According to HISS, N-decorated O vacancy near the interface of amorphous HfO<sub>2</sub> on amorphous SiO<sub>2</sub> (1.5 angstroms inside the SiO<sub>2</sub> (amorphous) from interface 1) (remark: one site in one model; not checked against measurements) has a binding energy with respect to atomic N (positive = exothermic binding), q = +1 → +1 of 4.35 eV, a binding energy with respect to atomic N (positive = exothermic binding), q = 0 → 0 of 5.34 eV, a binding energy E<sub>b</sub> referenced to an isolated N atom, positive for a bound state, for the Fermi level at the valence band maximum of amorphous HfO<sub>2</sub> of -0.12 eV, a N binding energy with E<sub>F</sub> at midgap of a-HfO<sub>2</sub> (free-atom reference, positive = bound) of 4.67 eV and a N binding energy with E<sub>F</sub> at the conduction band edge of a-HfO<sub>2</sub> (free-atom reference, positive = bound) of 9.54 eV.
According to DFT (r2SCAN), a V_O–N pair near the Al<sub>2</sub>O<sub>3</sub>/GaN(0001) heterointerface (a-Al<sub>2</sub>O<sub>3</sub>/GaN(000-1) N-face, interface 2, 1.1 Å into the a-Al<sub>2</sub>O<sub>3</sub>) (remark: one site in one model; a nearby site is lower; a lower state of another sort isn't counted; a lower structure may be missing; not checked against measurements) has an E<sub>b</sub> vs. free N atom (E<sub>F</sub> = E<sub>V</sub> of GaN, positive when bound) of 4.69 eV.